Relaxed structures from a DFT study of interstitial Cu at the threading edge (a-type) dislocation in GaN (P63mc)

They can include metastable forms and reference structures, such as a clean host or a free molecule. Learned potentials proposed many of the starting structures, and made any amorphous part.

The host after the guest has left (340 Ga and 340 N atoms), relaxed in r2SCAN:
680
Lattice="27.1075 0 -0.0001 1.6682 27.6389 -0.0003 0 0 10.3674" pbc="T T T"
Ga 16.17 0.227 0.001
Ga 19.529 0.181 0.003
Ga 22.929 0.3 0.004
Ga 12.751 0.446 0.002
Ga 26.314 0.445 0.001
Ga 2.595 0.604 0
Ga 5.977 0.717 0
Ga 9.342 0.657 0.001
Ga 17.873 2.912 -0.001
Ga 11.134 3.228 -0.001
Ga 7.674 3.453 -0.001
Ga 14.923 8.499 0
Ga 11.896 8.692 -0.001
Ga 16.548 11.239 -0.001
Ga 1.446 17.245 -0.001
Ga 10.653 17.339 -0.001
Ga 4.499 17.375 -0.001
Ga 23.871 19.77 0.008
Ga 26.9 19.96 0.002
Ga 2.889 20.098 0.001
Ga 12.263 20.068 0
Ga 6.021 20.168 0
Ga 9.155 20.159 0
Ga 24.971 22.606 0.006
Ga 28.228 22.763 -0.001
Ga 7.616 22.915 -0.001
Ga 19.503 25.046 0.014
Ga 23.012 25.22 0.014
Ga 16.021 25.306 0.003
Ga 26.397 25.359 0.002
Ga 2.649 25.509 0
Ga 12.625 25.52 0
Ga 5.983 25.618 -0.001
Ga 9.295 25.626 0
Ga 21.03 19.248 0.128
Ga 21.854 22.537 0.112
N 18.022 8.405 1.947
N 21.155 8.391 1.946
N 14.92 8.512 1.947
N 24.29 8.466 1.945
N 27.393 8.623 1.942
N 11.892 8.713 1.941
N 3.297 8.844 1.929
N 9.059 9.114 1.898
N 6.113 9.217 1.883
N 19.606 11.17 1.938
N 22.671 11.206 1.938
N 16.557 11.255 1.939
N 25.71 11.357 1.938
N 13.56 11.456 1.939
N 1.599 11.576 1.935
N 4.538 11.849 1.918
N 10.633 11.757 1.926
N 7.602 11.924 1.917
N 21.125 13.945 1.928
N 18.097 13.983 1.929
N 24.135 14.088 1.933
N 15.116 14.196 1.935
N 27.117 14.32 1.937
N 2.995 14.543 1.932
N 12.155 14.46 1.935
N 9.129 14.627 1.932
N 6.049 14.653 1.931
N 19.604 16.68 1.912
N 22.589 16.795 1.923
N 16.651 16.913 1.927
N 25.542 17.064 1.937
N 13.691 17.189 1.938
N 1.438 17.262 1.938
N 4.495 17.387 1.939
N 7.584 17.419 1.939
N 10.662 17.355 1.939
N 21.026 19.525 1.921
N 18.221 19.579 1.898
N 23.896 19.798 1.935
N 15.304 19.911 1.937
N 26.912 19.973 1.941
N 2.894 20.103 1.944
N 12.257 20.079 1.942
N 6.022 20.17 1.945
N 9.154 20.164 1.945
N 21.752 22.449 1.944
N 17.346 22.51 1.944
N 16.175 0.196 1.972
N 19.53 0.153 1.971
N 22.929 0.272 1.965
N 12.755 0.413 1.968
N 26.315 0.413 1.961
N 2.594 0.572 1.963
N 9.344 0.634 1.97
N 5.979 0.696 1.969
N 17.872 2.893 1.963
N 21.187 2.896 1.962
N 14.542 2.986 1.966
N 24.539 3.001 1.96
N 0.804 3.141 1.96
N 11.137 3.196 1.969
N 4.217 3.317 1.966
N 7.676 3.442 1.98
N 19.544 5.618 1.956
N 16.287 5.664 1.959
N 22.806 5.653 1.955
N 12.992 5.797 1.964
N 26.098 5.765 1.955
N 2.32 5.928 1.958
N 9.593 6.068 1.975
N 5.741 6.2 1.968
N 24.975 22.589 1.957
N 14.076 22.736 1.951
N 28.236 22.75 1.952
N 4.378 22.864 1.953
N 7.615 22.906 1.953
N 10.844 22.863 1.953
N 19.512 25.008 1.987
N 23.009 25.189 1.974
N 16.022 25.274 1.97
N 26.401 25.33 1.961
N 2.65 25.483 1.958
N 12.624 25.497 1.964
N 5.983 25.598 1.96
N 9.294 25.607 1.962
Ga 19.527 2.009 2.592
Ga 16.193 2.055 2.593
Ga 22.888 2.107 2.592
Ga 26.257 2.244 2.592
Ga 12.8 2.258 2.595
Ga 2.545 2.41 2.594
Ga 9.37 2.49 2.599
Ga 5.963 2.554 2.597
Ga 17.904 4.737 2.592
Ga 21.181 4.74 2.591
Ga 14.611 4.83 2.592
Ga 24.479 4.835 2.59
Ga 0.697 4.971 2.589
Ga 11.241 5.033 2.599
Ga 4.097 5.155 2.593
Ga 7.714 5.301 2.636
Ga 16.433 7.504 2.593
Ga 19.582 7.459 2.592
Ga 22.745 7.493 2.591
Ga 13.325 7.626 2.595
Ga 25.898 7.597 2.591
Ga 1.889 7.743 2.59
Ga 10.296 7.839 2.598
Ga 4.879 7.947 2.588
Ga 18.057 10.24 2.592
Ga 21.148 10.225 2.591
Ga 24.234 10.302 2.591
Ga 14.997 10.35 2.592
Ga 27.281 10.46 2.589
Ga 11.994 10.557 2.59
Ga 3.165 10.676 2.585
Ga 9.075 10.916 2.59
Ga 6.083 10.993 2.584
Ga 19.602 12.993 2.587
Ga 22.667 13.031 2.587
Ga 16.55 13.083 2.589
Ga 25.692 13.191 2.587
Ga 13.557 13.296 2.588
Ga 1.572 13.414 2.586
Ga 10.598 13.574 2.59
Ga 4.548 13.654 2.588
Ga 7.583 13.721 2.589
Ga 18.072 15.796 2.583
Ga 21.126 15.755 2.58
Ga 24.137 15.915 2.583
Ga 15.093 16.028 2.586
Ga 27.105 16.16 2.587
Ga 12.13 16.289 2.589
Ga 2.999 16.365 2.589
Ga 9.108 16.445 2.591
Ga 6.047 16.469 2.59
Ga 19.631 18.482 2.568
Ga 22.525 18.631 2.57
Ga 16.669 18.728 2.587
Ga 25.458 18.904 2.588
Ga 13.728 19.025 2.589
Ga 1.384 19.093 2.589
Ga 4.474 19.214 2.59
Ga 7.585 19.245 2.59
Ga 10.682 19.183 2.59
Ga 23.365 21.586 2.562
Ga 15.603 21.726 2.587
Ga 26.652 21.791 2.581
Ga 2.783 21.93 2.586
Ga 12.418 21.905 2.587
Ga 6.005 22 2.588
Ga 9.215 21.994 2.588
Ga 21.331 24.185 2.588
Ga 17.685 24.321 2.598
Ga 24.75 24.411 2.582
Ga 14.261 24.562 2.59
Ga 28.119 24.576 2.587
Ga 4.34 24.697 2.588
Ga 7.637 24.741 2.589
Ga 10.929 24.697 2.589
Ga 19.519 26.9 2.593
Ga 22.93 27.015 2.592
Ga 16.087 27.118 2.593
Ga 26.324 27.159 2.591
Ga 2.603 27.315 2.591
Ga 12.673 27.339 2.593
Ga 5.975 27.44 2.591
Ga 9.314 27.453 2.592
Ga 7.555 8.417 2.717
Ga 18.574 21.253 2.691
N 21.182 4.756 4.548
N 24.475 4.853 4.546
N 0.688 4.993 4.547
N 16.439 7.501 4.539
N 19.583 7.459 4.539
N 22.742 7.494 4.538
N 13.339 7.616 4.535
N 25.887 7.595 4.534
N 1.864 7.731 4.527
N 10.32 7.815 4.527
N 4.837 7.92 4.515
N 7.541 8.127 4.517
N 18.052 10.229 4.533
N 21.148 10.216 4.532
N 14.988 10.332 4.533
N 24.238 10.29 4.531
N 27.284 10.442 4.529
N 11.981 10.535 4.53
N 3.169 10.657 4.523
N 9.055 10.867 4.51
N 6.093 10.955 4.499
N 19.597 12.978 4.525
N 22.675 13.014 4.525
N 16.534 13.063 4.526
N 25.707 13.17 4.527
N 13.537 13.273 4.529
N 1.586 13.393 4.527
N 10.578 13.546 4.523
N 4.56 13.632 4.519
N 7.578 13.698 4.517
N 21.128 15.729 4.512
N 18.052 15.771 4.514
N 24.155 15.888 4.519
N 15.079 16.009 4.525
N 27.116 16.138 4.529
N 3.009 16.347 4.529
N 12.115 16.267 4.529
N 9.1 16.428 4.528
N 6.049 16.455 4.527
N 19.591 18.428 4.48
N 22.559 18.573 4.494
N 16.683 18.721 4.517
N 25.454 18.884 4.531
N 13.73 19.007 4.533
N 1.384 19.08 4.535
N 4.475 19.206 4.536
N 7.585 19.238 4.536
N 10.682 19.172 4.535
N 18.782 21.337 4.533
N 23.387 21.578 4.537
N 15.638 21.729 4.547
N 26.646 21.791 4.545
N 2.779 21.935 4.545
N 12.427 21.906 4.545
N 6.006 22.005 4.544
N 9.219 21.997 4.545
N 19.529 2.031 4.558
N 16.19 2.08 4.559
N 22.886 2.133 4.553
N 12.796 2.289 4.56
N 26.255 2.274 4.552
N 2.544 2.44 4.557
N 9.366 2.514 4.568
N 5.965 2.576 4.566
N 14.615 4.848 4.553
N 17.907 4.751 4.55
N 11.242 5.06 4.561
N 4.09 5.18 4.556
N 7.699 5.314 4.591
N 21.31 24.242 4.559
N 17.685 24.349 4.568
N 24.746 24.437 4.555
N 14.265 24.581 4.557
N 28.116 24.598 4.551
N 4.341 24.715 4.551
N 10.932 24.713 4.553
N 7.639 24.757 4.551
N 19.515 26.926 4.569
N 22.925 27.046 4.559
N 16.082 27.151 4.561
N 26.323 27.191 4.554
N 2.603 27.345 4.554
N 12.671 27.366 4.56
N 5.977 27.464 4.556
N 9.315 27.474 4.558
Ga 16.17 0.227 5.185
Ga 19.529 0.181 5.187
Ga 22.929 0.3 5.187
Ga 12.751 0.446 5.185
Ga 26.314 0.445 5.184
Ga 2.595 0.604 5.183
Ga 5.977 0.717 5.184
Ga 9.342 0.657 5.184
Ga 17.873 2.912 5.183
Ga 21.19 2.919 5.182
Ga 14.54 3.012 5.182
Ga 24.539 3.026 5.181
Ga 0.802 3.171 5.18
Ga 11.134 3.228 5.183
Ga 4.216 3.353 5.179
Ga 7.674 3.453 5.183
Ga 19.548 5.628 5.18
Ga 16.292 5.673 5.18
Ga 22.806 5.665 5.178
Ga 12.998 5.807 5.176
Ga 26.092 5.777 5.175
Ga 2.312 5.94 5.168
Ga 9.589 6.086 5.172
Ga 5.75 6.24 5.164
Ga 18.023 8.399 5.182
Ga 21.156 8.388 5.181
Ga 14.923 8.499 5.184
Ga 24.289 8.46 5.18
Ga 27.386 8.609 5.179
Ga 11.896 8.692 5.183
Ga 3.284 8.822 5.175
Ga 9.019 9.056 5.167
Ga 6.129 9.164 5.156
Ga 16.548 11.239 5.183
Ga 19.604 11.158 5.182
Ga 22.676 11.193 5.181
Ga 25.718 11.339 5.18
Ga 13.547 11.434 5.181
Ga 1.605 11.555 5.177
Ga 10.608 11.726 5.177
Ga 4.552 11.823 5.174
Ga 7.595 11.899 5.174
Ga 21.128 13.925 5.18
Ga 18.085 13.963 5.181
Ga 24.149 14.066 5.18
Ga 15.098 14.175 5.179
Ga 27.131 14.298 5.178
Ga 12.134 14.435 5.18
Ga 3.008 14.522 5.179
Ga 6.052 14.637 5.179
Ga 9.116 14.609 5.18
Ga 19.596 16.645 5.178
Ga 22.601 16.753 5.18
Ga 16.642 16.901 5.177
Ga 25.55 17.043 5.181
Ga 1.446 17.245 5.183
Ga 13.678 17.166 5.18
Ga 10.653 17.339 5.183
Ga 4.499 17.375 5.183
Ga 7.582 17.409 5.182
Ga 18.259 19.608 5.162
Ga 23.871 19.77 5.192
Ga 15.32 19.894 5.179
Ga 26.9 19.96 5.186
Ga 2.889 20.098 5.184
Ga 12.263 20.068 5.184
Ga 6.021 20.168 5.183
Ga 9.155 20.159 5.184
Ga 17.4 22.502 5.168
Ga 24.971 22.606 5.19
Ga 14.092 22.74 5.177
Ga 28.228 22.763 5.183
Ga 4.376 22.875 5.182
Ga 7.616 22.915 5.182
Ga 10.849 22.871 5.182
Ga 19.503 25.046 5.197
Ga 23.012 25.22 5.198
Ga 16.021 25.306 5.187
Ga 26.397 25.359 5.185
Ga 2.649 25.509 5.183
Ga 12.625 25.52 5.184
Ga 5.983 25.617 5.183
Ga 9.295 25.626 5.183
Ga 21.03 19.249 5.313
Ga 21.854 22.538 5.295
N 22.929 0.272 7.149
N 26.315 0.413 7.145
N 2.594 0.572 7.147
N 17.872 2.893 7.147
N 21.187 2.896 7.146
N 14.542 2.986 7.15
N 24.54 3.001 7.143
N 0.804 3.141 7.144
N 4.217 3.317 7.149
N 19.544 5.618 7.14
N 16.287 5.664 7.143
N 22.806 5.653 7.139
N 12.992 5.797 7.148
N 26.098 5.765 7.139
N 2.32 5.928 7.142
N 18.022 8.405 7.131
N 21.155 8.391 7.13
N 14.92 8.512 7.13
N 24.29 8.466 7.129
N 27.393 8.623 7.126
N 11.892 8.713 7.125
N 3.297 8.844 7.113
N 9.059 9.114 7.082
N 6.113 9.217 7.066
N 19.606 11.17 7.122
N 22.671 11.206 7.122
N 16.557 11.255 7.123
N 25.71 11.357 7.122
N 13.56 11.456 7.122
N 1.599 11.576 7.118
N 4.538 11.849 7.102
N 10.633 11.757 7.109
N 7.602 11.924 7.101
N 21.125 13.945 7.111
N 18.097 13.983 7.113
N 24.135 14.088 7.116
N 15.116 14.196 7.119
N 27.117 14.32 7.12
N 2.995 14.543 7.116
N 12.155 14.46 7.118
N 9.129 14.627 7.115
N 6.049 14.653 7.114
N 19.605 16.68 7.096
N 22.589 16.795 7.106
N 16.651 16.913 7.111
N 25.542 17.064 7.121
N 13.691 17.189 7.121
N 1.438 17.262 7.122
N 4.495 17.387 7.122
N 7.584 17.419 7.123
N 10.662 17.355 7.122
N 21.026 19.527 7.106
N 18.221 19.579 7.082
N 23.896 19.799 7.118
N 15.304 19.911 7.121
N 26.912 19.972 7.125
N 2.894 20.103 7.127
N 12.257 20.079 7.126
N 6.022 20.17 7.128
N 9.154 20.164 7.128
N 17.346 22.51 7.128
N 21.755 22.451 7.126
N 24.976 22.589 7.141
N 14.076 22.736 7.134
N 28.236 22.75 7.136
N 4.378 22.864 7.136
N 7.615 22.906 7.137
N 10.844 22.863 7.137
N 26.401 25.33 7.145
N 2.65 25.483 7.142
N 12.624 25.497 7.147
N 5.983 25.598 7.144
N 9.294 25.607 7.146
N 16.175 0.196 7.156
N 19.53 0.153 7.155
N 12.755 0.413 7.152
N 9.344 0.634 7.154
N 5.979 0.696 7.153
N 11.137 3.196 7.153
N 7.676 3.442 7.164
N 9.593 6.068 7.159
N 5.741 6.2 7.152
N 19.512 25.008 7.171
N 23.009 25.19 7.157
N 16.021 25.274 7.154
Ga 23.365 21.587 7.746
Ga 19.527 2.009 7.776
Ga 16.193 2.055 7.776
Ga 22.888 2.107 7.776
Ga 26.257 2.244 7.776
Ga 12.8 2.258 7.779
Ga 2.545 2.41 7.777
Ga 9.37 2.49 7.782
Ga 5.963 2.554 7.781
Ga 17.904 4.737 7.775
Ga 21.181 4.74 7.774
Ga 14.611 4.83 7.776
Ga 24.479 4.835 7.774
Ga 0.697 4.971 7.773
Ga 11.241 5.033 7.782
Ga 4.097 5.155 7.777
Ga 7.714 5.301 7.82
Ga 16.433 7.504 7.777
Ga 19.582 7.459 7.776
Ga 22.745 7.493 7.775
Ga 13.325 7.626 7.779
Ga 25.898 7.597 7.774
Ga 1.889 7.744 7.774
Ga 10.296 7.839 7.781
Ga 4.879 7.947 7.772
Ga 18.057 10.24 7.775
Ga 21.148 10.225 7.774
Ga 24.234 10.302 7.774
Ga 14.997 10.35 7.776
Ga 27.281 10.46 7.773
Ga 11.994 10.557 7.773
Ga 3.165 10.676 7.769
Ga 9.075 10.916 7.773
Ga 6.083 10.993 7.768
Ga 19.602 12.993 7.771
Ga 22.667 13.031 7.771
Ga 16.55 13.083 7.772
Ga 25.692 13.192 7.771
Ga 13.557 13.296 7.771
Ga 1.572 13.414 7.77
Ga 10.598 13.574 7.773
Ga 4.548 13.654 7.772
Ga 7.583 13.721 7.773
Ga 18.072 15.796 7.767
Ga 21.126 15.755 7.764
Ga 24.137 15.915 7.767
Ga 15.093 16.028 7.77
Ga 27.104 16.16 7.77
Ga 12.13 16.289 7.773
Ga 2.999 16.365 7.773
Ga 9.108 16.445 7.774
Ga 6.047 16.469 7.774
Ga 19.632 18.482 7.75
Ga 22.525 18.631 7.753
Ga 16.669 18.728 7.771
Ga 25.458 18.905 7.772
Ga 13.728 19.025 7.773
Ga 1.384 19.093 7.773
Ga 4.474 19.214 7.773
Ga 7.585 19.245 7.774
Ga 10.682 19.183 7.774
Ga 15.602 21.726 7.771
Ga 26.652 21.791 7.764
Ga 2.783 21.93 7.77
Ga 12.418 21.905 7.771
Ga 6.005 22 7.771
Ga 9.215 21.994 7.772
Ga 21.332 24.185 7.773
Ga 17.685 24.321 7.782
Ga 24.75 24.411 7.766
Ga 14.261 24.562 7.774
Ga 28.119 24.576 7.771
Ga 4.34 24.697 7.772
Ga 7.637 24.741 7.773
Ga 10.929 24.697 7.773
Ga 19.52 26.9 7.777
Ga 22.93 27.015 7.775
Ga 16.087 27.118 7.777
Ga 26.324 27.159 7.775
Ga 2.603 27.315 7.775
Ga 12.673 27.339 7.776
Ga 5.975 27.44 7.775
Ga 9.314 27.453 7.776
Ga 7.555 8.417 7.901
Ga 18.572 21.252 7.875
N 19.529 2.031 9.741
N 16.19 2.08 9.743
N 22.886 2.133 9.737
N 12.796 2.289 9.744
N 26.255 2.274 9.735
N 2.544 2.441 9.74
N 14.615 4.848 9.737
N 17.907 4.751 9.734
N 21.182 4.756 9.732
N 24.475 4.853 9.73
N 0.688 4.993 9.731
N 11.242 5.06 9.745
N 4.09 5.18 9.74
N 16.439 7.501 9.723
N 19.583 7.459 9.723
N 22.742 7.494 9.721
N 13.339 7.616 9.719
N 25.887 7.595 9.717
N 1.864 7.731 9.711
N 10.32 7.815 9.711
N 4.837 7.92 9.698
N 7.541 8.127 9.7
N 18.052 10.229 9.717
N 21.148 10.216 9.716
N 14.988 10.332 9.716
N 24.238 10.29 9.715
N 27.284 10.442 9.713
N 11.981 10.535 9.714
N 3.169 10.657 9.706
N 9.055 10.867 9.694
N 6.093 10.955 9.683
N 19.597 12.978 9.709
N 22.675 13.014 9.709
N 16.534 13.063 9.71
N 25.707 13.17 9.711
N 13.537 13.273 9.713
N 1.586 13.393 9.711
N 10.578 13.546 9.707
N 4.56 13.632 9.702
N 7.578 13.698 9.701
N 21.128 15.729 9.696
N 18.052 15.771 9.698
N 24.155 15.888 9.703
N 15.079 16.009 9.709
N 27.115 16.138 9.713
N 3.009 16.347 9.712
N 12.115 16.267 9.713
N 9.1 16.428 9.712
N 6.049 16.455 9.711
N 19.591 18.427 9.662
N 22.559 18.572 9.677
N 16.683 18.721 9.701
N 25.454 18.884 9.714
N 13.73 19.007 9.717
N 1.384 19.08 9.719
N 4.475 19.206 9.719
N 7.585 19.238 9.719
N 10.682 19.172 9.719
N 18.782 21.337 9.717
N 23.386 21.578 9.721
N 15.638 21.729 9.731
N 26.646 21.791 9.729
N 2.779 21.935 9.729
N 12.427 21.906 9.729
N 6.006 22.005 9.728
N 9.219 21.997 9.728
N 21.31 24.241 9.744
N 24.746 24.437 9.739
N 14.265 24.581 9.74
N 28.116 24.598 9.734
N 4.341 24.715 9.734
N 10.932 24.713 9.737
N 7.639 24.757 9.735
N 22.925 27.046 9.743
N 16.082 27.151 9.744
N 26.323 27.191 9.738
N 2.603 27.345 9.737
N 12.671 27.366 9.743
N 5.977 27.464 9.74
N 9.315 27.474 9.742
N 9.366 2.514 9.752
N 5.965 2.576 9.75
N 7.699 5.314 9.775
N 17.685 24.349 9.751
N 19.515 26.926 9.752
Ga 5.75 6.24 10.347
Ga 6.129 9.164 10.339
Ga 18.259 19.608 10.347
Ga 21.19 2.919 10.366
Ga 14.54 3.012 10.366
Ga 24.539 3.026 10.365
Ga 0.802 3.171 10.364
Ga 4.216 3.353 10.363
Ga 19.548 5.628 10.364
Ga 16.292 5.673 10.363
Ga 22.806 5.665 10.362
Ga 12.998 5.807 10.36
Ga 26.092 5.777 10.359
Ga 2.312 5.94 10.352
Ga 9.589 6.086 10.355
Ga 18.023 8.399 10.366
Ga 21.156 8.388 10.365
Ga 24.289 8.46 10.363
Ga 27.386 8.609 10.363
Ga 3.284 8.822 10.359
Ga 9.019 9.056 10.35
Ga 19.604 11.158 10.366
Ga 22.676 11.193 10.365
Ga 25.718 11.339 10.363
Ga 13.547 11.434 10.364
Ga 1.605 11.555 10.361
Ga 10.608 11.726 10.36
Ga 4.552 11.823 10.357
Ga 7.595 11.899 10.358
Ga 21.128 13.925 10.364
Ga 18.085 13.963 10.365
Ga 24.149 14.066 10.364
Ga 15.098 14.175 10.363
Ga 27.131 14.298 10.362
Ga 12.134 14.435 10.364
Ga 3.008 14.522 10.363
Ga 6.052 14.637 10.363
Ga 9.116 14.609 10.363
Ga 19.596 16.645 10.362
Ga 22.601 16.753 10.364
Ga 16.642 16.901 10.36
Ga 25.55 17.043 10.364
Ga 13.678 17.166 10.364
Ga 7.582 17.409 10.366
Ga 15.32 19.894 10.363
Ga 17.4 22.501 10.352
Ga 14.092 22.74 10.361
Ga 4.376 22.875 10.366
Ga 10.849 22.871 10.366
